crystal & case & functional & remark & result \\
\hline
C54-TiSi$_2$(131), Si/Ti termination, with P in a subsurface interstitial site & a < b < c axes, 1.4 P atoms/nm² coverage, favoured site 2.15 to 4.3 Å below the surface & rev-vdW-DF2 & metastable, as a structure with a displaced host atom lies over 1 eV lower & z(P) − z(top atoms of clean surface) -3.41 Å; shortest P–Si distance 2.20 Å; shortest P–Ti distance 2.25 Å; AIM atomic charge q_P -1.43 e \\
atomic P on the Al/Ru-terminated RuAl(110) surface & 1.3 P atoms/nm², most stable site & rev-vdW-DF2 & - & z(P) − z(top atoms of clean surface) 1.63 Å; shortest P–Ru distance 2.22 Å; shortest P–Al distance 2.70 Å; AIM atomic charge q_P -0.32 e \\